Formula, Space group, System, Functional, Change of the net moment by a vacancy [μB]
Hg2Cd2ZnTe5, "Cm, no. 8", neutral Hg monovacancy (V_Hg), r2SCAN+rVV10, 0.00
Pb3Fe2Te2O12, "Cc, no. 9", neutral Te monovacancy (V_Te), r2SCAN+U, 0.00
CdZn4Se4S, "I-4, no. 82", neutral Zn monovacancy (V_Zn), r2SCAN+rVV10, 0.00
LuPdIn, "P-62m, no. 189", neutral Pd monovacancy (V_Pd), r2SCAN meta-GGA, 0.00
GeSiTe3, P-31m, neutral Te vacancy, r2SCAN+rVV10, 0.00
brownmillerite Ca2Al2O5, -, neutral Al monovacancy (V_Al), r2SCAN meta-GGA, 1
Cs2Bi4Se7, "P2_1/m, no. 11", neutral Se monovacancy (V_Se), r2SCAN meta-GGA, 0.00
thenardite-type Cd2SiO4, -, neutral O monovacancy (V_O), r2SCAN meta-GGA, 0.00
GaVO3, "P-1, no. 2", neutral vanadium monovacancy (v_V), r2SCAN+U, 1
tellurobismuthite (Bi2Te3), -, neutral Te monovacancy (V_Te), r2SCAN+D4, 0.00
Y3InN2, "P6_3/mmc, no. 194", neutral N monovacancy (V_N), r2SCAN meta-GGA, 0.00
Pt2CdSb, "Pbcm, no. 57", neutral Cd monovacancy (V_Cd), r2SCAN+rVV10, 0.00
BaSiO3, "P2_12_12_1, no. 19", neutral O monovacancy (V_O), r2SCAN meta-GGA, 0.00
CsAg3Te2, "C2/m, no. 12", neutral Te monovacancy (V_Te), r2SCAN+rVV10, 0.00
Ba3Pb2MgO8, "Pm, no. 6", neutral Pb monovacancy (V_Pb), r2SCAN meta-GGA, 0.00
LiCrSi2O6 pyroxene, "C2/c, no. 15", neutral Cr monovacancy (V_Cr), r2SCAN+U, 0.00